{"formula": "Q³ α-cristobalite SiO2(101) surface (4.9 SiOH nm⁻²)", "case": "band of the Hf-N stretch of N bonded to two C and Hf (mixed with the skeletal bend at N bonded to two C and Hf; rock of CH3 bonded to N; 2 modes per cell) at the reacting site after the step Ge-O-H* + Hf(NMe2)4 → Ge-O-Hf(NMe2)3* + HNMe2 (earlier: GeCl4 binds at O-H and loses Cl as HCl, then H2O replaces the grafted group's Cl with OH, releasing HCl (three times)), 1.6 nm² cell", "xc": "rev-vdW-DF2", "remark": "the product may have lower forms", "average length of the stretching bonds [Å]": 2.072}